Simulation summary

B4HfTi in P6/mmm
functional: DFT-r2SCAN
net magnetization: 0.0 μB per atom